1. Sr4MgZn3 (Pmm2), neutral Zn vacancy (7-fold site), 32-atom cell: vdW-DF2 density of states within about 0.4 eV of the Fermi energy 0.901 states/eV per atom
2. HfRh4Ga3 (P4/mmm, no. 123): HSEsol density of states within about 0.4 eV of the Fermi energy 0.266 states/eV per atom
3. Y3PtAl3Ge2 (P-62m, no. 189), neutral platinum interstitial, 27-site supercell: r2SCAN+rVV10 density of states within about 0.4 eV of the Fermi energy 0.352 states/eV per atom
4. TiAl7 (P2/m, no. 10), tantalum replacing titanium, 1-in-4 replacement: HSE06 density of states within about 0.4 eV of the Fermi energy 0.373 states/eV per atom
5. CSi7 (P-4m2, no. 115), neutral silicon monovacancy (site 1 of 4), 32-site supercell: r²SCAN density of states within about 0.4 eV of the Fermi energy 0.165 states/eV per atom
6. ScHf3N4 (Pm-3m, no. 221), neutral nitrogen monovacancy (next to 4 Hf and 2 Sc), 32-site supercell: GGA-PBEsol density of states within about 0.4 eV of the Fermi energy 0.302 states/eV per atom
7. La3YPt8 (Cm), Ag substituting for Pt (site 1 of 4), 1 in 24: r²SCAN density of states within about 0.4 eV of the Fermi energy 0.475 states/eV per atom
8. Zr4Co7Ge6 (Im-3m), Ir substituting for Co (6-fold site), 1 in 14: GGA-PBEsol density of states within about 0.4 eV of the Fermi energy 0.539 states/eV per atom
9. Cr23C6 (Fm-3m, no. 225), zirconium replacing chromium (12-fold site), 1-in-23 replacement: r²SCAN density of states within about 0.4 eV of the Fermi energy 0.809 states/eV per atom
10. Ba5In2Sn (Fmmm, no. 69), antimony replacing tin, 1-in-4 replacement: GGA-PBEsol density of states within about 0.4 eV of the Fermi energy 1.046 states/eV per atom
11. TiPdGe (P-62m, no. 189), niobium replacing palladium, Nb doping level: 11.1%: GGA-PBEsol density of states within about 0.4 eV of the Fermi energy 0.599 states/eV per atom
12. Cu4GaTe5 (Cm, no. 8), neutral tellurium monovacancy (site 3 of 5), 30-site supercell: HSE06 density of states within about 0.4 eV of the Fermi energy 0.476 states/eV per atom